Within rev-vdW-DF2, SiH3SiH2SiH2 coadsorbed with a pre-existing acetylacetonate adlayer (1.9 acac per nm²) on a Ni/Si-terminated NiSi(111) slab (1.54 nm² cell, acac: acetylacetonate) (remark: this method missed its lab check on clean surfaces; the clean surface's cell may differ in width) is found to have an adsorption energy difference from the bare surface (positive if weaker) of 0.13 eV.